{"compound": "CaO3Zn2", "space_group": "P31m", "method": "SOGGA", "formation energy [eV/atom]": -1.9}
{"compound": "Nb3Se", "space_group": "Pm-3n", "method": "PET-OMAD-S (machine-learned potential)", "formation energy [eV/atom]": -0.2}